1. orthorhombic La1 Ni5 P3 (space group Cmcm, No. 63): r²SCAN enthalpy of formation -0.86 eV per atom